Calculated properties

## ordered In0.5Ga0.5As, Ga PKA, zinc blende with CuAu-type order, bonded to 4 As, 144-atom cell at 0 K, knock-on along [-0.75 1 0.93], 65° off the nearest bond, miss distance 2.0 Å at the In atom 3.6 Å ahead, one trajectory, 8.29 eV recoil
r2SCAN molecular dynamics results
final N_vac(As): 0.00
final N_vac(Ga): 1
final N_vac(In): 0.00
number of surviving interstitials, off-site atoms and antisites: 1
number of same-species replacements: 0.00
final PKA displacement: 5.0 Å

## rutile (TiO2), Al_{Ti}–H_{i} pair, charge -1, spin 1/2, about C1 symmetry, nucleus: O with 3 Ti at 1.87 to 2.03 Å, 2.03 Å from the atom with the most spin, the lower in isotropic coupling's size of 2 such
DD-PBE0 on HSE06 geometries results
¹⁷O isotropic hyperfine coupling constant: 5.09 MHz
¹⁷O dipolar hyperfine coupling T (A∥ = a_iso + 2T): -2.45 MHz
integrated spin magnetization in the atom's Voronoi volume: 0.013 electrons

## reaction of Ti(OH)3I with H2O to form Ti(OH)4 and HI in the gas phase
ωB97X-D3(BJ) results
Ti–I bond distance (reacting bond, first reactant): 2.58 Å
Mayer bond order of the reacting Ti-I bond in the first reactant: 1.02
Hirshfeld partial charge on the Ti atom of the first reactant: 0.58 e
second reactant's reacting H–O bond length: 0.96 Å
second-reactant Mayer bond order for the H–O bond that undergoes reaction: 1.00

## gaseous WOCl2, name: dichlorooxotungsten
binary-encounter-Bethe (BEB) theory on G0W0 levels//ωB97X-D3(BJ) results
remark: not checked against measurements; a ground state's spin is unsure
maximum total electron ionization cross section σ_max: 12.9 Å²
electron kinetic energy at the ionisation cross-section peak (E_peak): 74 eV

## one H atom on free-standing monolayer h-BN with a six-atom hole (one ring) whose 6 rim atoms each carry one H
r2SCAN+rVV10 results
remark: a lower path may be missing; changing places with one of the sheet's atoms may be far easier; changing places with one of the sheet's atoms is probably far easier
zero-point energy correction to the permeation barrier from the adsorption site: -0.17 eV

## baddeleyite-type HfO2, Ba_{Hf}–Cu_{i} pair, charge +1, spin 1, about C1 symmetry, nucleus: O with 1 Cu at 1.93 Å and 3 Hf at 2.11 to 2.22 Å, 1.93 Å from the atom with the most spin
DFT-HSE06 results
smallest-magnitude principal value of the ¹⁷O hyperfine tensor: -11.5 MHz
principal component of A(¹⁷O) with the second-largest magnitude: -11.7 MHz
oxygen-17 hyperfine interaction tensor eigenvalue farthest from zero: -36.4 MHz
core correction A_1c to the ¹⁷O Fermi-contact hyperfine coupling: 6.57 MHz

## (Mg, Ti)-codoped w-GaN with Mg on 16.7% and Ti on 16.7% of cation sites, (0001) film, biaxial strain ε = +2%, one Ga32Mg8Ti8N48 quasirandom cell, no domain walls
r2SCAN+rVV10 results
remark: not checked against measurements
elastic tensor component C11: 279 GPa
elastic tensor component C12: 112 GPa
elastic tensor component C13: 104 GPa
elastic tensor component C33: 245 GPa
elastic tensor component C44: 87 GPa

## diamond (C), Mg_{C}–H_{i} pair, spin state with total moment 1 μB for defect charge 0 and 0 μB for defect charge -1
DFT-r2SCAN results
mass-weighted structural difference ΔQ = (Σ m_i ΔR_i²)^½ between charge states 0 and -1: 0.32 amu^½ Å
largest atomic displacement between the 0 and -1 charge states: 0.10 Å

## amorphous Al2O3 surface at a coverage of 7.2 OH per nm², C atom (bonded to 2 H, N and C) of intact adsorbed EtNH2, coverage 0.90 × 10¹⁴ cm⁻²
PBEsol ΔSCF on r2SCAN+rVV10 geometries results
remark: not checked against measurements; one small patch, and a learned potential made the glass; the surface is metastable, as it has a lower form
core-level C 1s binding-energy shift (relative to C bonded to 2 H, N and C in gaseous EtNH2): 0.10 eV

## antipolar orthorhombic (Pbca) Hf0.25Zr0.75O2 doped with 12.5 cat.% Y, charge-compensated by oxygen vacancies on 3.12% of the O sites, zero pressure, one Zr21Hf7Y4O62 SQS
DFT (LDA) results
remark: not checked against measurements
calculated energy band gap (counting any defect levels): 3.8 eV

## pristine Ir(111), band of the bend of CH bonded to two C and Ir (mixed with the C-C stretch of CH bonded to two C and Ir; the highest in wavenumber of 5 such; 2 modes per cell) at the reacting site after the step RuCp2 → Ru(C5H5)* + C5H5*, lateral cell size 1.0 nm²
r2SCAN+rVV10 results
remark: the product may have lower forms
band composition (share of the assigned motion): 59 %

## SiH2Cl2 adsorbed on the clean Ag(111) surface, adsorbed without dissociation, 0.87/nm²
r2SCAN+rVV10 results
total Bader charge summed over the adsorbate atoms, net of nuclear charge: -0.03 e
work function change upon adsorption: -0.43 eV

## Ag at the Σ11 (113)[1-10] symmetric tilt grain boundary in bcc Mo, 0.99 nm² per solute atom
DFT-PBEsol results
remark: only its sign in r2SCAN was checked against measurements
effect of solute on work of separation, per solute atom, Rice-Wang (positive = cohesion-enhancing, negative = embrittling), ground-state solute site on either fracture surface: -1.01 eV

## cubic Co (space group Fm-3m), one helium atom captured by a single vacancy, ferromagnetic phase, 12 Co in the first coordination shell of He
RPBE results
remark: rough, from a coarse k-mesh
relaxation volume ΔV_rel: 1.3 Å3

## H-terminated Ge(100)-(2×1) (one H per dimer atom), etch step (*Ge)2(*GeH)GeI + HI(g) → (*Ge)2GeI2 + *GeH2 (HI breaking the Ge-Ge dimer bond), periodic slab with a lateral area of 1.28 nm²
rev-vdW-DF2//r2SCAN+rVV10 results
remark: not checked against measurements
adsorption energy E_ads before reaction (negative = exothermic): -0.24 eV
ΔE (separated reactants → product): -0.26 eV

## clean AlAs(110) surface, reaction Te(C2H5)2(g) → TeC2H5* + C2H5* (dissociative adsorption; TeC2H5 goes to the As atom and C2H5 to the Al atom) at two bonded surface atoms (bare Al and bare As), periodic cell with a 1.36 nm² cross section
RPBE//r2SCAN+rVV10 results
remark: r2SCAN+rVV10 missed its lab check on barriers
activation energy E_a measured from the adsorbed state: 1.60 eV
TS energy relative to isolated reactants: 1.08 eV
activation barrier for the reverse reaction: 1.62 eV

## InGaZnO4 (space group P2/m), Mg on Zn's site next to N on O's site, with its cations ordered, on the O site with 2 Ga + 2 Zn neighbours at a mean 1.99 Å, net spin 1 μB at charge +2 and 0 μB at charge +1, in a metastable form at charge +1
r2SCAN + one-dimensional multiphonon theory with HSE06 coupling results
remark: one charge is never the lowest (negative U); the pair isn't bound at some charges; such values missed their lab check badly, and real capture can be far faster
hole capture cross-section σ_p at 300 K via direct multiphonon emission, defect charge q = +1 before capture: 3.4e-20 cm²

## rock-salt GaN doped with 4.17 at.% Cr (cation basis), zero pressure, one Ga46Cr2N48 SQS
r2SCAN+rVV10 results
remark: the same calculation in HSE06 missed its lab check
calculated energy band gap (counting any defect levels): 1.1 eV

## RhCl(PF3) + CH3OH → RhH(CH3O)Cl(PF3) (gas phase, oxidative addition)
ωB97X-D3(BJ) results
singlet TS entropy relative to isolated reactants (T = 298 K, p = 1 bar): -174.1 J/(mol K)
change in zero-point energy on going from the free reactants to the singlet transition state: -7.1 kJ mol⁻¹

## gaseous Mn(CO)3, name: tricarbonylmanganese
binary-encounter-Bethe (BEB) theory on Hartree-Fock orbitals with an ωB97M-V threshold results
remark: not checked against measurements
Maxwellian EII rate coefficient at kT_e = 2 eV: 7.9e-16 m³/s

## bare Cu(111) surface, C atom (bonded to 2 H and 2 C; one of 2 alike) of intact adsorbed BuNH2, coverage 1.14 × 10¹⁴ cm⁻²
r2SCAN ΔSCF on r2SCAN+rVV10 geometries results
remark: not checked against measurements
initial-state part of the C 1s shift (relative to C bonded to 2 H and 2 C in gaseous BuNH2, a mean over 2 such atoms, after adding the adsorbate-free surface's work function): 1.20 eV

## wurtzite AlN with Ca on 16.7% of the cation sites and Si on 16.7% of the cation sites, (0001) film at -1% biaxial strain, one quasi-random Al32Ca8Si8N48 cell, uniform polarization reversal through the layered hexagonal structure
DFT-r2SCAN results
remark: the same calculation in r2SCAN+rVV10 missed its lab check; real films switch at far lower fields
intrinsic coercive field for forward switching, from the steepest slope of the energy path: 53.2 MV/cm
E_c (intrinsic, max. path slope, backward): 55.5 MV/cm

## HfS2 (P-3m1) with Ta on 4.17% of the Hf sites (6.2×10²⁰ cm⁻³), bulk layered crystal, periodic array of neutral dopants, at the undoped r2SCAN+rVV10 lattice, site symmetry -3m, no spin-orbit coupling
TASK on r2SCAN+rVV10 geometries results
remark: not checked against measurements; another form is close in energy, and other methods may prefer it
calculated ε̄_d(maj) − E_V of the in-gap Ta d level, majority spin: 1.45 eV
calculated E_d,min − E_V for the majority-spin Ta d level in the gap: 1.35 eV
calculated upper band edge of the in-gap Ta d level (majority spin) above the VB edge: 1.48 eV
filling of the majority-spin Ta d level in the gap: 100 %
Ta contribution to the Ta d level within the band gap, majority-spin channel: 53 %

## amorphous In-Ga-Zn-O (In:Ga:Zn = 1:4:1), O atom (bonded to 3 Ga; 2.62 Å from the defect) at an O vacancy holding one H (charge -1; as H on metal; the missing O was bonded to 2 Ga and 1 Zn; nearest metals Ga at 1.3 Å, Ga at 1.7 Å, Zn at 2.1 Å, Ga at 3.0 Å and Ga at 3.5 Å)
DFT-r2SCAN results
remark: such values missed their lab check; a learned potential made the glass; metals trap two of the electrons, and in HSE06 such forms are almost never as stable as charge +1
¹⁷O QCC (C_Q): 5.39 MHz
electric field gradient asymmetry parameter: 0.17